| formula | system | method | remark | result |
|---|---|---|---|---|
| F-terminated α-cristobalite SiO2(101) (4.9 F nm⁻²) | etch step (*O)2SiF2 + HF(g) → (*O)SiF3 + *OH (HF breaking the Si-O back bond; once the site has reacted with 1 HF), A_cell = 1.63 nm² | HSE06-D3(BJ)//r²SCAN+rVV10 | not checked against measurements | ΔE_ads prior to reaction (< 0 when bound) -0.17 eV; reaction energy from separated reactants to product -0.12 eV; reaction energy from separated reactants to product at the most favorable site found -0.41 eV |
| Si(100)(2×1) with two Cl atoms per dimer (one on each Si) | etch step (*Ge)(*Si)(*SiCl)SiCl + HCl(g) → (*Ge)(*SiCl)SiCl2 + *SiH (HCl breaking the Si-Si back bond; Ge in place of one of the site's Si neighbours), A_cell = 1.18 nm² | RPBE//r²SCAN+rVV10 | not checked against measurements | ΔE_ads prior to reaction (< 0 when bound) 0.07 eV; reaction energy from separated reactants to product 0.90 eV |